First-principles data

| compound | symmetry | method | remark | energy of mixing from TiZrBi and TiZrSb in the I4/mmm structure [meV/atom] |
|---|---|---|---|---|
| BiZr4Ti4Sb3 | Amm2 | r2SCAN | doubtful: the cell and its end members may not have kept one structure | 3.134 |
| BiZr2Ti2Sb | Cmcm | r²SCAN+SOC | doubtful: the cell and its end members may not have kept one structure | 4.597 |